Simulation summary

## interstitially dissolved O at the 61.9° Σ17 asymmetric boundary between (1 -5 5) and (-7 -1 1) grain faces in bcc Mo, site ranked 45 of 60 from the most stable by a learned potential, 0.71 solute atoms per nm²
r²SCAN results
shortest O-Mo distance: 1.96 Å
Bader charge of the O solute: -1.29 e
Voronoi volume of the O solute: 9.7 Å³